pristine Si(001)(2×1), band of the wag of SiH2 bonded to two Ge (one mode per cell) at the reacting site after the step SiH2(g) → SiH2* (at the two atoms of one dimer (bare Ge and bare Ge)), computational cell 2.4 nm² in area by DFT-PBEsol (remark: the product may have lower forms) → harmonic wavenumber 540 cm⁻¹
amorphous SiO2 with a surface OH density of 4.1 nm⁻², band of the symmetric C-H stretch of CH3 bonded to Si (3 modes per cell) at the reacting site after the step O-H* + SiMe3Cl → O-SiMe3* + HCl, computational cell 1.5 nm² in area by r2SCAN+rVV10 (remark: such values missed their lab check in r2SCAN+rVV10; one small patch, and a learned potential made the glass; the product may have lower forms) → intensity-weighted band center in the harmonic approximation 2996 cm⁻¹, anharmonic frequency (Morse estimate) 2869 cm⁻¹, harmonic band position after H → D exchange 2154 cm⁻¹